Computed values

Compound & System & Method & Remark & Bader charge on Al in the ground state [e] & Bader charge on core-ionised Al, counting the hole's positive charge [e] \\
\hline
clean surface of Al2O3 in the amorphous phase & surface Al atom (bonded to 3 O, and to F of the adsorbate; 0.2 Å below the adsorbate-free surface's top heavy atom) beside intact adsorbed WF6, adsorbate coverage of 0.90 per nm² & r2SCAN on r2SCAN+rVV10 geometries & one small patch, and a learned potential made the glass; partly dissociated, with a bond stretched by over 18%; at best metastable, as a reacted form is lower & 2.49 & 2.99 \\